First-principles data

| Crystal | Space group | System | Method | Remark | Result |
|---|---|---|---|---|---|
| the reaction Ni(CH2CHCH2)2* → Ni(CH2CHCH2)* + CH2CHCH2* on Ni-terminated δ-Ni2Si(100) (axes b < a < c) | - | - | rev-vdW-DF2 | this method missed its lab check | activation barrier from the adsorbed reactant 0.16 eV; energy of the transition state relative to the gas-phase reactant -2.71 eV |
| In_Li point defect in R3c LiNbO3, located at the 180° domain wall with wall plane (11-20) | - | Y wall, defect charge +2 e, site (0.25, 0.25, 0.25) of the paraelectric rhombohedral parent cell, A_wall = 82 Å² per defect | r2SCAN on r2SCAN+rVV10 geometries | not checked against measurements; uncorrected for its images' field, which can attract the wall | binding energy to the wall (positive if they attract) 0.006 eV; size of its energy difference between the two domains 0.001 eV |
| CuHf5Pb3 | P63/mcm | after r2SCAN structural relaxation | LAK + Boltzmann transport with a constant mean free path | the same calculation in r2SCAN missed its lab check; may not be converged; so anisotropic that a polycrystal's value can lie far from the mean | apparent carrier density from the size of the mean Hall coefficient at 295 K 3.11 ×10²² cm⁻³; Hall mobility at 295 K per nm of mean free path 1.06 cm²/(V s) |
| gaseous Ti(vinyl)Cl3 | - | name: trichloro(vinyl)titanium | ωB97M-V//ωB97X-D3(BJ) | not checked against measurements | vertical ionization energy 10.55 eV; vertical electron affinity 2.06 eV; adiabatic electron affinity 2.60 eV; anion vertical detachment energy 3.01 eV |
| diamond cubic Si | - | complex of oxygen at an interstitial site and fluorine at an interstitial site (O_i–F_i), charge -1, atom: F with 1 Si at 1.84 Å and 1 O at 2.38 Å, part of the defect | r2SCAN ΔSCF | such values missed their lab check, which had only other elements; one k-point can split like atoms by about 0.3 eV | core-level F 1s binding-energy shift (relative to interstitial F at charge +1) -4.37 eV; initial-state part of the F 1s shift (relative to interstitial F at charge +1) -3.86 eV; final-state (screening) part of the F 1s shift (relative to interstitial F at charge +1) -0.51 eV |
| bare TiN(100) | - | surface Ti atom (bonded to 5 N, and to N of the adsorbate; 0.1 Å below the adsorbate-free surface's top heavy atom) beside intact adsorbed SiMe3(NMe2), coverage 0.86 per nm² | PBEsol ΔSCF on r2SCAN+rVV10 geometries | its lab check passed, but had no case like this; its calibration, in a metal, may not carry over | core-level Ti 2p3/2 binding energy (from the Fermi level, calibrated to one measured line) 454.90 eV |
| TiCl4 adsorbed on Al-terminated Al3Ti(110) | - | - | r2SCAN+rVV10//rev-vdW-DF2 | the same calculation in rev-vdW-DF2 missed its lab check | adsorption energy (negative if bound) -2.47 eV; formation energy (against Ti(s), HCl(g) and H2(g)) -7.51 eV |
| single gas-phase pair of neutral Cl and As atoms | - | for the lowest-energy unrestricted determinant found | scalar-relativistic r2SCAN | - | net number of unpaired spins (1.1 Å apart) 2; net number of unpaired spins (1.2 Å apart) 2; net number of unpaired spins (1.3 Å apart) 2; net number of unpaired spins (1.4 Å apart) 2; net number of unpaired spins (1.5 Å apart) 2; net number of unpaired spins (1.6 Å apart) 2 |
| clean RuAl(110) surface | - | surface Ru atom (bonded to 6 Al and 4 Ru, and to O of the adsorbate; 0.1 Å above the adsorbate-free surface's top heavy atom; one of 2 alike) beside reacted W(CO)6 (split into C4O4W (on Al and Ru) and 2 × CO (on Ru)), at a coverage of 1.00/nm² | r2SCAN+rVV10 | other products may be lower | shortest bond length Ru-Al 2.54 Å; longest bond length Ru-Al 2.65 Å; shortest bond length Ru-Ru 2.91 Å; longest bond length Ru-Ru 3.11 Å; bond length Ru-O (to the adsorbate) 2.27 Å |
| the gas-phase dissociation FeCpH(CO)2 → FeCp(CO)2 + H | - | - | ωB97M-V//ωB97X-D3(BJ) | not checked against measurements | bond dissociation energy at 0 K 2.61 eV |
| amorphous In-Ga-Zn oxide (In:Ga:Zn = 1:2:1) | - | O atom (bonded to 2 Ga and 1 Zn; 3.92 Å from the defect) at an O vacancy holding one H (charge +1; as H on metal; the missing O was bonded to 1 In and 2 Ga; nearest metals Ga at 1.8 Å, In at 1.9 Å, Ga at 2.2 Å, Ga at 3.6 Å and Ga at 3.7 Å) | r2SCAN | such values missed their lab check; a learned potential made the glass; includes a lasting rearrangement of the glass | quadrupole coupling C_Q of ¹⁷O 4.07 MHz; field-gradient asymmetry η 0.47 |
| underdense amorphous InGaZnO4 of density 5.24 g/cm³ | - | In atom (bonded to 6 O; 3.88 Å from the defect) at interstitial H (charge +1; as a hydroxyl; nearest metals Zn at 2.5 Å, Zn at 2.6 Å, Zn at 2.6 Å, In at 2.7 Å and In at 3.2 Å) | HSE06 on r2SCAN geometries | such values missed their lab check, which had only other elements; a learned potential made the glass; includes a lasting rearrangement of the glass | quadrupole coupling C_Q of ¹¹⁵In 310 MHz |